First-principles data

At the HSE06+D3(BJ) level, H7 N3 O2 Sn2 (P-1) shows a m_e* of 1.08 mₑ.

According to DFT-PBEsol, In2AlN3 (Cm) has a m_e* of 0.09 mₑ.

At the HSE06+D3(BJ) level, Hf1 S4 Ti1 (P-3m1) shows a m_e* of 0.97 mₑ.

At the DFT-PBEsol level, Bi1 Cu2 Te4 Y1 (P2/m) (remark: doubtful) shows a m_e* of 0.50 mₑ.

At the DFT-r2SCAN level, Ge1 S4 Zn3 (Pmm2) shows a m_e* of 0.56 mₑ.

At the DFT-PBEsol level, Ag2 Hg1 S2 Si1 Te2 (C2) shows a m_e* of 0.09 mₑ.

At the DFT-r2SCAN level, Bi1 Na1 O6 Ti2 (R3) (-2.4% biaxial strain in the (0001) plane) shows a m_e* of 1.43 mₑ.

At the DFT-PBEsol level, Au1 F5 Mg1 (P-1) (remark: doubtful) shows a m_e* of 3.31 mₑ.

According to rVV10, C10H10O4S2 (P-1) (remark: doubtful) has a m_e* of 2.35 mₑ.

At the r2SCAN+D3(BJ)-ATM level, C11H15AgCl2N2O2 (P1) (remark: doubtful) shows a m_e* of 6.03 mₑ.

At the DFT-r2SCAN level, Ag3 O4 P1 (Pnma) shows a m_e* of 0.42 mₑ.

At the DFT (LDA) level, Al1 In4 P4 Sb1 (Imm2) (at 4 GPa) shows a m_e* of 0.07 mₑ.

According to DFT-r2SCAN, Cd7 S3 Te4 (R3m) has a m_e* of 0.11 mₑ.

At the LAK level, powellite (CaMoO4) (+1.6% biaxial strain in the (100) plane) shows a m_e* of 2.48 mₑ.

At the DFT-r2SCAN level, Ge1 O8 Sc1 Si1 Ta1 (I-4m2) (remark: doubtful) shows a m_e* of 2.08 mₑ.

At the mBEEF level, C7H8N4Te (P21) (-3% biaxial strain in the (010) plane, other dimensions held) (remark: doubtful) shows a m_e* of 4.88 mₑ.

According to rVV10, Se1 Sn1 (P21/m) (-3% uniaxial strain along [100], other dimensions held) (remark: doubtful: the gap is so narrow that the bands may be inverted) has a m_e* of 0.20 mₑ.

At the GLLB-SC level, B4 C1 Cl6 O1 (R3m) (remark: doubtful: the result may have an error that comes from the set-up or the analysis) shows a m_e* of 3.18 mₑ.

At the rVV10 level, C10H22Cl4Se2Sn (C2/c) (at 2 GPa) shows a m_e* of 2.90 mₑ.

At the HSE06+D3(BJ) level, C6H6 (Pbca) (+1.5% biaxial strain in the (010) plane) (remark: doubtful: the cell isn't fully relaxed) shows a m_e* of 1.72 mₑ.

According to DFT (LDA), bromoform (CHBr3) (P63) has a m_e* of 1.03 mₑ.

According to rVV10, C2H2N2Se (Pnma) has a m_e* of 1.36 mₑ.

According to DFT-PBEsol, Al1 Cl6 Cs1 Hg1 (P312) has a m_e* of 0.81 mₑ.

According to DFT-r2SCAN, Bi1 O4 Sc1 (Cmmm) has a m_e* of 0.26 mₑ.

At the mBJ level, CaF2 (Fm-3m) (+1% uniaxial strain along [111]) shows a m_e* of 3.27 mₑ.

According to optB88-vdW, cubic BaTiO3 (Pm-3m) (at 8 GPa) has a m_e* of 0.55 mₑ. Experiment gives BaTiO3 (P4mm) at ambient pressure an electron mass of 6.5 m_e.

At the DFT-r2SCAN level, Rb3 Se1 Te3 V1 (R3m) shows a m_e* of 1.24 mₑ.

At the DFT-HSE06 level, S1 Te2 Zn3 (P3m1) (+0.5% uniaxial strain along [1-100]) shows a m_e* of 0.18 mₑ.

According to DFT-PBEsol, C1 N2 Na2 (C2/m) (-1% biaxial strain in the (001) plane) has a m_e* of 0.68 mₑ.

At the r2SCAN+D3(BJ) level, Ga2 S3 Te2 (C2/m) shows a m_e* of 0.39 mₑ.

According to TASK, Al2 Ca1 S2 Se2 (P-4) (remark: doubtful) has a m_e* of 1.11 mₑ.

According to DFT (LDA), F6 Hf1 Li1 Na1 (P312) (remark: doubtful) has a m_e* of 4.07 mₑ.